DFT results

| Compound | Space group | Case | Method | Remark | Length of the most stretched Ru–Ru bond at 17.5% shear strain [Å] | Length of the most stretched Ru–Ru bond at 21% shear strain [Å] | Length of the most stretched Ru–Ru bond at 24.5% shear strain [Å] | Length of the most stretched Ru–Ru bond at 28% shear strain [Å] |
|---|---|---|---|---|---|---|---|---|
| ruthenium monosilicide (RuSi) | No. 221 | pure shear stress on the (112) plane in the [-1-11] direction | r²SCAN | past the first instability in r2SCAN | 3.165 | 3.229 | 3.294 | 3.361 |